{"formula": "monoclinic LuNiO3", "xc": "r2SCAN+U", "average second-order on-site IFC of Lu atoms [N/m]": 221, "average second-order on-site IFC of Ni atoms [N/m]": 373, "average second-order on-site IFC of O atoms [N/m]": 192}
{"formula": "V5O12", "sg": "C2, No. 5", "xc": "r2SCAN+U", "average second-order on-site IFC of V atoms [N/m]": 639, "average second-order on-site IFC of O atoms [N/m]": 253}
{"formula": "CdSiAsP", "sg": "I212121, No. 24", "xc": "r2SCAN", "average second-order on-site IFC of Cd atoms [N/m]": 92, "average second-order on-site IFC of Si atoms [N/m]": 218, "average second-order on-site IFC of As atoms [N/m]": 179, "average second-order on-site IFC of P atoms [N/m]": 180}
{"formula": "BaCaCo2F8", "sg": "P-1, No. 2", "xc": "r2SCAN+U", "average second-order on-site IFC of Ba atoms [N/m]": 122, "average second-order on-site IFC of Ca atoms [N/m]": 130, "average second-order on-site IFC of Co atoms [N/m]": 189, "average second-order on-site IFC of F atoms [N/m]": 93}
{"formula": "Ca2Pb", "sg": "Pnma, No. 62", "xc": "r2SCAN", "average second-order on-site IFC of Ca atoms [N/m]": 53, "average second-order on-site IFC of Pb atoms [N/m]": 66}
{"formula": "CoSO4·H2O", "sg": "C2/c", "xc": "r2SCAN+U", "average second-order on-site IFC of Co atoms [N/m]": 183, "average second-order on-site IFC of H atoms [N/m]": 253, "average second-order on-site IFC of S atoms [N/m]": 1223, "average second-order on-site IFC of O atoms [N/m]": 407}
{"formula": "Ca2RhSnO6", "sg": "P21/c, No. 14", "xc": "r2SCAN", "average second-order on-site IFC of Ca atoms [N/m]": 125, "average second-order on-site IFC of Rh atoms [N/m]": 513, "average second-order on-site IFC of Sn atoms [N/m]": 378, "average second-order on-site IFC of O atoms [N/m]": 183}
{"formula": "MgBe2S3", "sg": "Cc", "xc": "r2SCAN", "average second-order on-site IFC of Mg atoms [N/m]": 131, "average second-order on-site IFC of Be atoms [N/m]": 126, "average second-order on-site IFC of S atoms [N/m]": 168}
{"formula": "SrMg2FeH8", "sg": "P-3m1, No. 164", "xc": "r2SCAN", "average second-order on-site IFC of Sr atoms [N/m]": 77, "average second-order on-site IFC of Mg atoms [N/m]": 106, "average second-order on-site IFC of Fe atoms [N/m]": 542, "average second-order on-site IFC of H atoms [N/m]": 82}
{"formula": "Zr3Al4C6", "sg": "R-3m, No. 166", "xc": "r2SCAN", "average second-order on-site IFC of Zr atoms [N/m]": 256, "average second-order on-site IFC of Al atoms [N/m]": 247, "average second-order on-site IFC of C atoms [N/m]": 247}
{"formula": "NiGeF6", "sg": "R-3, No. 148", "xc": "r2SCAN+U", "average second-order on-site IFC of Ni atoms [N/m]": 220, "average second-order on-site IFC of Ge atoms [N/m]": 591, "average second-order on-site IFC of F atoms [N/m]": 170}
{"formula": "Y3CuSiSe7", "sg": "P63, No. 173", "xc": "r2SCAN", "average second-order on-site IFC of Y atoms [N/m]": 94, "average second-order on-site IFC of Cu atoms [N/m]": 95, "average second-order on-site IFC of Si atoms [N/m]": 250, "average second-order on-site IFC of Se atoms [N/m]": 122}
{"formula": "KAsF6", "sg": "R-3, No. 148", "xc": "r2SCAN", "average second-order on-site IFC of K atoms [N/m]": 27, "average second-order on-site IFC of As atoms [N/m]": 847, "average second-order on-site IFC of F atoms [N/m]": 188}
{"formula": "YCo2B2", "sg": "I4/mmm, No. 139", "xc": "r2SCAN", "average second-order on-site IFC of Y atoms [N/m]": 127, "average second-order on-site IFC of Co atoms [N/m]": 300, "average second-order on-site IFC of B atoms [N/m]": 187}
{"formula": "Ba3Lu4O9", "sg": "R3, No. 146", "xc": "r2SCAN", "average second-order on-site IFC of Ba atoms [N/m]": 97, "average second-order on-site IFC of Lu atoms [N/m]": 271, "average second-order on-site IFC of O atoms [N/m]": 144}
{"formula": "CaCoFeF6", "sg": "P42nm, No. 102", "xc": "r2SCAN+U", "average second-order on-site IFC of Ca atoms [N/m]": 170, "average second-order on-site IFC of Co atoms [N/m]": 197, "average second-order on-site IFC of Fe atoms [N/m]": 178, "average second-order on-site IFC of F atoms [N/m]": 100}
{"formula": "BiRhSe", "sg": "P213, No. 198", "xc": "r2SCAN", "average second-order on-site IFC of Bi atoms [N/m]": 169, "average second-order on-site IFC of Rh atoms [N/m]": 189, "average second-order on-site IFC of Se atoms [N/m]": 145}
{"formula": "BaIn2O4", "sg": "Pnma, No. 62", "xc": "r2SCAN", "average second-order on-site IFC of Ba atoms [N/m]": 141, "average second-order on-site IFC of In atoms [N/m]": 230, "average second-order on-site IFC of O atoms [N/m]": 145}
{"formula": "Ni4Nb2O9", "sg": "Pbcn", "xc": "r2SCAN+U", "average second-order on-site IFC of Ni atoms [N/m]": 199, "average second-order on-site IFC of Nb atoms [N/m]": 515, "average second-order on-site IFC of O atoms [N/m]": 215}
{"formula": "HgP2", "sg": "P63/mmc", "xc": "r2SCAN+rVV10", "average second-order on-site IFC of Hg atoms [N/m]": 18, "average second-order on-site IFC of P atoms [N/m]": 193}
{"formula": "RaAc2PtO5", "sg": "P4/mbm, No. 127", "xc": "r2SCAN", "average second-order on-site IFC of Ra atoms [N/m]": 65, "average second-order on-site IFC of Pt atoms [N/m]": 397, "average second-order on-site IFC of Ac atoms [N/m]": 191, "average second-order on-site IFC of O atoms [N/m]": 140}
{"formula": "tetragonal perovskite TiSnO3", "sg": "P4mm", "xc": "r2SCAN", "average second-order on-site IFC of Ti atoms [N/m]": 419, "average second-order on-site IFC of Sn atoms [N/m]": 109, "average second-order on-site IFC of O atoms [N/m]": 178}
{"formula": "K3Ta(O2)4", "sg": "I-42m", "xc": "r2SCAN", "average second-order on-site IFC of K atoms [N/m]": 43, "average second-order on-site IFC of Ta atoms [N/m]": 728, "average second-order on-site IFC of O atoms [N/m]": 222}
{"formula": "Ga2Te3", "sg": "I41md, No. 109", "xc": "r2SCAN+rVV10", "average second-order on-site IFC of Ga atoms [N/m]": 129, "average second-order on-site IFC of Te atoms [N/m]": 106}